Computed values

Na3B5O9·H2O (Pca2_1) was studied in r2SCAN with spin–orbit coupling, where its VB spin splitting equals 0.00 meV and its spin splitting of the conduction band equals 0.00 meV.
MoO3Cl (P1) was studied in r2SCAN with spin–orbit coupling, where its VB spin splitting equals 0.00 meV and its spin splitting of the conduction band equals 0.00 meV.
Within r2SCAN with spin–orbit coupling, LaYGa2O6 (Pmc2_1) is found to have a VB spin splitting of 0.00 meV and a spin splitting of the conduction band of 0.00 meV.
tetragonal trithallium lead pentabromide was studied in r2SCAN with spin–orbit coupling, where its VB spin splitting equals 13 meV, its spin splitting of the conduction band equals 76 meV and its spin-splitting parameter α of the conduction band equals 0.30 eV Å.
Within r2SCAN with spin–orbit coupling, LaCuSnSeS2 (Cmcm) is found to have a VB spin splitting of 0.00 meV, a valence-band spin-splitting strength α_v of 0.00 eV Å, a spin splitting of the conduction band of 0.00 meV and a spin-splitting parameter α of the conduction band of 0.00 eV Å.
Within r2SCAN with spin–orbit coupling, CaSe4Br6 (P-1) is found to have a VB spin splitting of 0.00 meV, a valence-band spin-splitting strength α_v of 0.00 eV Å, a spin splitting of the conduction band of 0.00 meV and a spin-splitting parameter α of the conduction band of 0.00 eV Å.
Within r2SCAN with spin–orbit coupling, Ga3Sn5F19 (I4cm) is found to have a VB spin splitting of 0.00 meV and a spin splitting of the conduction band of 6 meV.
Within r2SCAN with spin–orbit coupling, Al2SiSe (I-42d) is found to have a VB spin splitting of 8 meV and a spin splitting of the conduction band of 0.00 meV.
Within r2SCAN with spin–orbit coupling, ordered CsNa0.5Li0.5Te (Ibam) is found to have a VB spin splitting of 0.00 meV, a valence-band spin-splitting strength α_v of 0.00 eV Å, a spin splitting of the conduction band of 0.00 meV and a spin-splitting parameter α of the conduction band of 0.00 eV Å.
C7H5CdN3S2 (P2_1/c) was studied in r2SCAN with spin–orbit coupling, where its VB spin splitting equals 0.00 meV, its valence-band spin-splitting strength α_v equals 0.00 eV Å, its spin splitting of the conduction band equals 0.00 meV and its spin-splitting parameter α of the conduction band equals 0.00 eV Å.
CuAlSe2 (copper aluminum selenide) (P4_2/m) was studied in r2SCAN with spin–orbit coupling, where its VB spin splitting equals 0.00 meV, its valence-band spin-splitting strength α_v equals 0.00 eV Å, its spin splitting of the conduction band equals 0.00 meV and its spin-splitting parameter α of the conduction band equals 0.00 eV Å.
C10H13NO (P1) was studied in r2SCAN with spin–orbit coupling, where its VB spin splitting equals 0.00 meV and its spin splitting of the conduction band equals 0.00 meV.
Within r2SCAN with spin–orbit coupling, Bi5O7(NO3) (pentabismuth heptaoxide nitrate) (P2_1/c) is found to have a VB spin splitting of 0.00 meV, a valence-band spin-splitting strength α_v of 0.00 eV Å, a spin splitting of the conduction band of 0.00 meV and a spin-splitting parameter α of the conduction band of 0.00 eV Å.
Within r2SCAN with spin–orbit coupling, Rb3Sr2BiO6 (C2/m) is found to have a VB spin splitting of 0.00 meV, a valence-band spin-splitting strength α_v of 0.00 eV Å, a spin splitting of the conduction band of 0.00 meV and a spin-splitting parameter α of the conduction band of 0.00 eV Å.
La4Bi2S9 (Pnma) was studied in r2SCAN with spin–orbit coupling, where its VB spin splitting equals 0.00 meV, its valence-band spin-splitting strength α_v equals 0.00 eV Å, its spin splitting of the conduction band equals 0.00 meV and its spin-splitting parameter α of the conduction band equals 0.00 eV Å.
CaSn3Br8 (R-3m) was studied in r2SCAN with spin–orbit coupling, where its VB spin splitting equals 0.00 meV, its valence-band spin-splitting strength α_v equals 0.00 eV Å, its spin splitting of the conduction band equals 0.00 meV and its spin-splitting parameter α of the conduction band equals 0.00 eV Å.